Simulation summary

1. reaction Mo((CH3)3CN)2(N(CH3)2)2* → Mo(CH3C(CH2)(CH3)N)((CH3)3CN)(N(CH3)2)2* + H* on Mo(110) precovered with 9.1 NH per nm², cell cross-section 1.75 nm^2: r2SCAN+rVV10//rev-vdW-DF2 (remark: the same calculation in rev-vdW-DF2 missed its lab check on clean surfaces' barriers; the layer rearranges into a higher form than its reference, and a lower one may exist; getting through the layer probably has a higher barrier; it binds differently on the clean surface) ΔEa,app (covered − clean), with gas-phase reference states 3.23 eV
2. surface reaction MoF6_ad → MoF5_ad + F_ad on Si-terminated MoSi2(112) (tetragonal phase) in the presence of 7.3 coadsorbed H per nm², cell cross-section 1.24 nm^2: RPBE//rev-vdW-DF2 (remark: the surface itself rearranges; the layer rearranges into a higher form than its reference, and a lower one may exist; the saddle is mainly another motion than the bond's breaking; the clean surface's value is doubtful) ΔEa,app (covered − clean), with gas-phase reference states 0.69 eV
3. reaction Rh(C2H4)2(Cp)* → Rh(C2H4)(Cp)* + C2H4* on Rh(111) precovered with 10.2 O per nm², cell cross-section 1.57 nm^2: r2SCAN+rVV10//rev-vdW-DF2 (remark: the same calculation in rev-vdW-DF2 missed its lab check on clean surfaces' barriers; the slab's lower magnetic state isn't used; it binds differently on the clean surface) ΔEa,app (covered − clean), with gas-phase reference states -0.75 eV
4. formation of Ru* and PF3* from Ru(PF3)* on Ru(0001) precovered with 9.8 × 10¹⁴ O atoms/cm², cell cross-section 1.02 nm^2: RPBE//rev-vdW-DF2 (remark: the barrier may be too high, as the path starts above the reactants' lowest state; the saddle has no imaginary mode on a rigid slab; the clean surface's value is doubtful) ΔEa,app (covered − clean), with gas-phase reference states 1.91 eV
5. breakdown of surface-bound Al(CH3)3 to adsorbed Al(CH3)2 and CH3 fragments on Al-terminated θ-CuAl2(001) precovered with 8.2 × 10¹⁴ Cl atoms/cm², cell cross-section 1.46 nm^2: RPBE//rev-vdW-DF2 (remark: the surface itself rearranges; the layer rearranges into a higher form than its reference, and a lower one may exist; it binds differently on the clean surface) ΔEa,app (covered − clean), with gas-phase reference states 1.32 eV
6. reaction N2H4* → 2 NH2* on Ir(111) precovered with 1.9 (MeCp) per nm², cell cross-section 1.61 nm^2: optB88-vdW//rev-vdW-DF2 (remark: the same calculation in rev-vdW-DF2 missed its lab check on clean surfaces' barriers; the clean surface's cell may differ in width) ΔEa,app (covered − clean), with gas-phase reference states 0.52 eV